F-transfer step from adsorbed PFO to the Co(0001) surface, PFO* → PO* + F* by RPBE//rev-vdW-DF2 → transition-state energy relative to the adsorbed reactant 0.74 eV
the reaction MoCp(CO)(NO)* → MoCp(CO)* + NO* on Mo(321) by r²SCAN+rVV10//rev-vdW-DF2 (remark: the same calculation in rev-vdW-DF2 missed its lab check) → transition-state energy relative to the adsorbed reactant 0.46 eV
reaction Al(C2H5)(dmap)* → Al(dmap)* + C2H5* on Al/Cu-terminated θ-CuAl2(101), dmap: 1-dimethylamino-2-propoxide by RPBE//rev-vdW-DF2 → transition-state energy relative to the adsorbed reactant 1.11 eV
the reaction Zr(CH3O)* → Zr* + CH3O* on Si-terminated ZrSi2(021) (axes c < a < b) by rev-vdW-DF2 (remark: this method missed its lab check; a much lower path may exist) → transition-state energy relative to the adsorbed reactant 1.70 eV
SiH-elimination step cyclo[CH(SiH)CHCHCHCH]* → (Cp)* + SiH* on a Mo/Si-terminated tetragonal MoSi2(110) slab by r²SCAN+rVV10//rev-vdW-DF2 (remark: the same calculation in rev-vdW-DF2 missed its lab check) → transition-state energy relative to the adsorbed reactant 0.78 eV
reaction Ru(hfac)2(CO)2* → Ru(CF3C(O)CC(CF3)O)(hfac)(CO)2* + H* on Ru(0001) precovered with 3.8 CO per nm², 1.59 nm² cell, hfac: hexafluoroacetylacetonate by RPBE//rev-vdW-DF2 (remark: the barrier may be too high, as the path starts above the reactants' lowest state; the reactant is unbound in this method, so this means little) → transition-state energy relative to the adsorbed reactant 2.38 eV
the reaction Ni(PF3)4* → Ni(PF3)3* + PF3* on Ni/Si-terminated NiSi(111) precovered with 2.6 Si per nm², 1.54 nm² cell by optB88-vdW//rev-vdW-DF2 (remark: the same calculation in rev-vdW-DF2 missed its lab check on clean surfaces' barriers) → transition-state energy relative to the adsorbed reactant 0.91 eV, energy of the activated complex relative to the reactant in the gas phase 0.16 eV
the reaction CH3CH2I* → CH2CH2I* + H* on Rh(111) precovered with 3.0 PF3 per nm², 1.01 nm² cell by rev-vdW-DF2 (remark: this method missed its lab check on clean surfaces' barriers; further bonds break past the saddle) → transition-state energy relative to the adsorbed reactant 0.87 eV, transition-state energy relative to that on the clean surface, both referenced to the gas phase 0.59 eV
CHCHCHCHCCHCH* dissociating to CHCHCCHCCHCH* + H* on Al/Cu-terminated η2-CuAl(001) (b < c < a) by rev-vdW-DF2 (remark: this method missed its lab check) → transition-state energy relative to the adsorbed reactant 1.07 eV
Mo3Si(110) surface reaction MoOBr* → MoBr* + O* (Si-terminated slab, 17.7 at./nm² of preadsorbed Si), lateral cell area: 1.35 nm² by r²SCAN+rVV10//rev-vdW-DF2 (remark: the same calculation in rev-vdW-DF2 missed its lab check on clean surfaces' barriers; the surface itself rearranges; the saddle has no imaginary mode on a rigid slab; the search may have missed a lower arrangement of the layer) → transition-state energy relative to the adsorbed reactant 0.71 eV
dissociation of adsorbed CH3CH2CH2CH2 into CH3CH2CH2CH* and H* on Al-terminated Ni2Al3(10-11) by optB88-vdW//rev-vdW-DF2 (remark: the same calculation in rev-vdW-DF2 missed its lab check) → transition-state energy relative to the adsorbed reactant 1.45 eV
reaction HfH(NH2)CpCl* → HfH(NH2)Cl* + (Cp)* on Hf/N-terminated HfN(100) by optB88-vdW//rev-vdW-DF2 (remark: the same calculation in rev-vdW-DF2 missed its lab check) → transition-state energy relative to the adsorbed reactant 1.80 eV
reaction Ir(CH2CHCHCH)(Cp)* → Ir(Cp)* + CH2CHCHCH* on Ir(100) by r²SCAN+rVV10//rev-vdW-DF2 (remark: the same calculation in rev-vdW-DF2 missed its lab check) → transition-state energy relative to the adsorbed reactant 0.38 eV
elementary step SiH4* → SiH3* + H* on CoSi(100) (Co/Si termination, CH2CHCH2 precoverage 3.4 nm⁻²), lateral cell area: 1.17 nm² by r²SCAN+rVV10//rev-vdW-DF2 (remark: the same calculation in rev-vdW-DF2 missed its lab check on clean surfaces' barriers; the layer rearranges into a higher form than its reference, and a lower one may exist; it may split as it lands; the slab's lower magnetic state isn't used) → transition-state energy relative to the adsorbed reactant 0.18 eV
reaction Si3H8* → SiH3SiH2* + SiH3* on Si-terminated tetragonal WSi2(112) precovered with 4.0 N(CH3)2 per nm², lateral cell area: 1.24 nm² by RPBE//rev-vdW-DF2 (remark: the reactant is unbound in this method, so this means little) → transition-state energy relative to the adsorbed reactant 3.18 eV
the reaction Ta(CH3O)5(NH3)* → Ta(CH3O)4(NH3)* + CH3O* on N-terminated ε-TaN(10-11) by RPBE//rev-vdW-DF2 (remark: the barrier may be too low, as DFT didn't follow the whole path; the top lies below the separated reactants or products) → transition-state energy relative to the adsorbed reactant -0.06 eV
RuAl(100) surface reaction Al(CH3)2Cl* → Al(CH3)2* + Cl* (Al-terminated slab, 14.9 at./nm² of preadsorbed Al), lateral cell area: 1.07 nm² by optB88-vdW//rev-vdW-DF2 (remark: the same calculation in rev-vdW-DF2 missed its lab check on clean surfaces' barriers; the layer is metastable) → transition-state energy relative to the adsorbed reactant 0.26 eV, energy of the activated complex relative to the reactant in the gas phase -1.00 eV, transition-state energy relative to that on the clean surface, both referenced to the gas phase 0.28 eV
step Al(N,N'-dimethylacetamidinate)(C2H5)2* → Al(C2H5)2* + N,N'-dimethylacetamidinate* on Al-terminated NiAl(100), Me-amd: N,N'-dimethylacetamidinate by RPBE//rev-vdW-DF2 (remark: a bond is so stretched that an adsorbate may be little more than its pieces) → transition-state energy relative to the adsorbed reactant 0.60 eV
the reaction SiHCl3* → SiHCl2* + Cl* on Ru/Si-terminated CsCl-type RuSi(110) precovered with 16.5 Ru per nm², 0.97 nm² cell by rev-vdW-DF2 (remark: this method missed its lab check on clean surfaces' barriers; the program warned about an electronic state; an adsorbed state may be short-lived; it may split as it lands; the saddle is mainly another motion than the bond's breaking; further bonds break past the saddle) → transition-state energy relative to the adsorbed reactant 0.11 eV
dissociation of adsorbed CH3CH(CH3)NCHCNC(CH3)CH3 into adsorbed CH3CH(CH2)NCHCNC(CH3)CH3 and H on the Co/Si-terminated CoSi2(110) surface by rev-vdW-DF2 (remark: this method missed its lab check) → transition-state energy relative to the adsorbed reactant 0.90 eV
the reaction HCHO* → CH2* + O* on Si-terminated HfSi(210) (axes b < c < a) by optB88-vdW//rev-vdW-DF2 (remark: the same calculation in rev-vdW-DF2 missed its lab check) → transition-state energy relative to the adsorbed reactant 0.70 eV, energy of the activated complex relative to the reactant in the gas phase -1.19 eV
reaction Al(CH3O)Cl* → Al(CH3O)* + Cl* on Al-terminated D023-ZrAl3(110) by r²SCAN+rVV10//rev-vdW-DF2 (remark: the same calculation in rev-vdW-DF2 missed its lab check) → transition-state energy relative to the adsorbed reactant 0.79 eV
reaction Mo(cyclo[CCHCHCHCH])(Cp)* → Mo(Cp)* + cyclo[CCHCHCHCH]* on Si-terminated Mo5Si3(110) by rev-vdW-DF2 (remark: this method missed its lab check) → transition-state energy relative to the adsorbed reactant 0.86 eV
H-transfer step from adsorbed Pt(CH3)2(CO)2 to the Pt(111) surface, Pt(CH3)2(CO)2* → Pt(CH2)(CH3)(CO)2* + H* by rev-vdW-DF2 (remark: this method missed its lab check) → transition-state energy relative to the adsorbed reactant 0.87 eV, energy of the activated complex relative to the reactant in the gas phase -1.87 eV